First-principles data

* PbCd14Te16 (space group P-42m, #111), (110) facet: r2SCAN+rVV10 surface energy 0.4 J/m2
* Zr3Ir3SiP2 (space group P-62m, #189), (11-21) facet: DFT-PBEsol surface energy 1.9 J/m2